Computed values

Formula; Symmetry; System; Functional; Remark; Result
Tl2P2S6; Immm; -; DFT-r2SCAN; -; "highest phonon frequency 669 cm-1; highest longitudinal phonon frequency at gamma 669 cm-1; mean phonon frequency 221 cm-1; Debye temperature of the mean phonon frequency 424 K; widest phonon gap 100 cm-1; zero point energy 41.1 meV/atom"
Ca3V2O3S4; P63; at 600 K; DFT-r2SCAN; -; "cubic forces at classical thermal displacements percent of harmonic 25; four phonon percent of heat carrying phonons scattering 15; tunnelling percent of conductivity 49"
C₁₆H₈Cl₂Cu₂N₄O₂; P-1, #2; hole carriers; r2SCAN + SOC; "The undoped crystal's own electrons and holes change the coefficient by 10 μV/K or more up to 10¹⁹ per cm³ at 300 K, up to 10²⁰ at 600 K and up to 10²¹ at 900 K, and the second set's often at heavier doping and lower temperature too. Those values hang on the gap, and on giving electrons and holes the same relaxation time. r2SCAN usually makes a gap too narrow. HSE06 gives these bands a gap of 0.80 eV; The holes are so heavy that they may hop rather than move in bands, which the calculation assumes"; "highest power factor over relaxation time (300 K) 5.0 ×10¹⁰ W/(m K² s); highest power factor over relaxation time (600 K) 8.5 ×10¹⁰ W/(m K² s); highest power factor over relaxation time (900 K) 9.9 ×10¹⁰ W/(m K² s)"
Zr5Te6; P-3m1; -; r2SCAN+rVV10; -; "mean phonon frequency (Zr) 146 cm-1; mean phonon frequency (Te) 124 cm-1"
2H-InAgO₂; -; -; DFT-HSE06; -; "electronic permittivity 4.60; refractive index 2.14; birefringence 0.060; reflectance below the gap 0.133; electronic polarisability 7.68 Å³ per formula unit"
PdBi₂O₄; P4/ncc, #130; hole carriers; HSE06 + SOC; -; "Seebeck coefficient at 300 K (doping 1e+18 per cm³) 697 μV/K; Seebeck coefficient at 300 K (doping 1e+19 per cm³) 499 μV/K; Seebeck coefficient at 300 K (doping 1e+20 per cm³) 298 μV/K; Seebeck coefficient at 300 K (doping 1e+21 per cm³) 81 μV/K"
Sn₂ZnNiLa; P4/nmm, #129; -; PBEsol + SOC; -; phonon energy below which half of the resistivity at 77 K lies 9.1 meV
Sc₄Au₃LaO₁₂; Im-3, #204; hole carriers; r2SCAN + SOC; -; "Seebeck coefficient at 300 K (doping 1e+18 per cm³) 755 μV/K; Seebeck coefficient at 300 K (doping 1e+19 per cm³) 557 μV/K; Seebeck coefficient at 300 K (doping 1e+20 per cm³) 358 μV/K; Seebeck coefficient at 300 K (doping 1e+21 per cm³) 158 μV/K"